1. IrWO6 in Fm-3m, No. 225, substitutional molybdenum impurity at the tungsten site (Mo(W)), 1 out of 4: HSE12s (remark: doubtful: the cells may be in different spin or electronic states, so their differences needn't come from the stated change) electronic density of states near the Fermi level (within about 0.4 eV) 0.209 states/eV per atom
2. Y3O in P6322, neutral Y interstitial, 24-atom cell: DFT-PBEsol electronic density of states near the Fermi level (within about 0.4 eV) 0.936 states/eV per atom
3. AuK2Rb2Br2Cl in P2/m, No. 10: PET-OMAD-S (machine-learned potential) bulk modulus K 13 GPa
4. PdSr2O4 in Pbam, No. 55: DFT-HSE06 calculated smallest direct gap 2.552 eV